DFT results

| Crystal | Symmetry | Case | Method | Result |
|---|---|---|---|---|
| δ-Al<sub>3</sub>Ni<sub>2</sub> | - | strained +0.75% in shear between [0001] and [11-20] | MEAM (force field) | strain energy 0.103 meV/atom; shear stress σ<sub>s</sub> 0.310 GPa |
| Ga<sub>5</sub>P<sub>4</sub>Sb | Imm2, orthorhombic | (100)-plane biaxial strain: +1%, cell clamped out of plane | r2SCAN | strain energy 2.642 meV/atom; mean in-plane stress (negative in compression) 1.895 GPa |
| InAlPSb | R3m, rhombohedral | +2.4% [1-100] uniaxial strain, lateral dimensions fixed | r2SCAN | strain energy 4.862 meV/atom; uniaxial stress (tension positive) 2.346 GPa |
| ruthenium diselenide (RuSe<sub>2</sub>) | C2/m, monoclinic | strained +3.6% in shear between [001] and [010] | rVV10 | strain energy 5.141 meV/atom; shear stress σ<sub>s</sub> 2.161 GPa |
| GaAl<sub>3</sub>P<sub>3</sub>Sb | Cm, monoclinic | -2% strain applied along the [010] axis | r2SCAN-L | strain energy 2.924 meV/atom; uniaxial stress (tension positive) -2.465 GPa |
| Mg<sub>3</sub>ZnO<sub>4</sub> | R-3m, rhombohedral | -0.8% strain applied along the [1-100] axis | PBEsol | strain energy 0.586 meV/atom; uniaxial stress (tension positive) -2.274 GPa |
| open-framework silicon (Si24) | - | strained +2.25% in shear between [010] and [001] | SevenNet-0 (machine-learned potential) | strain energy 0.750 meV/atom; shear stress σ<sub>s</sub> 0.485 GPa |
| Ga<sub>2</sub>CS | I-42d, tetragonal | (100) plane strained biaxially by -2.4% | LDA | strain energy 11.07 meV/atom; mean in-plane stress (negative in compression) -4.799 GPa |
| silver aluminium sulfide (AgAlS<sub>2</sub>) | P3m1, trigonal | (11-20) plane strained biaxially by -2.4% | WC | strain energy 11.98 meV/atom; mean in-plane stress (negative in compression) -4.416 GPa |
| CsRbLi2I4 | Imm2 | -2% biaxial strain in the (100) plane | MACE-MPA-0 (machine-learned potential) | strain energy 2.116 meV/atom; mean in-plane stress (negative in compression) -0.405 GPa |
| Al<sub>5</sub>As<sub>2</sub>P<sub>3</sub> | R3m, rhombohedral | (0001) plane strained biaxially by +1.5% | SCAN+rVV10 | strain energy 5.978 meV/atom; mean in-plane stress (negative in compression) 2.759 GPa |
| Sr2Ca2Mg2AsP3 | Cm | +1.5% shear strain between [001] and [010] | PBEsol | strain energy 0.685 meV/atom; shear stress σ<sub>s</sub> 0.597 GPa |